Q: What does PBE give for NaBiO2 (C2/m, no. 12)?
A: The formation enthalpy is -1.24 eV atom⁻¹.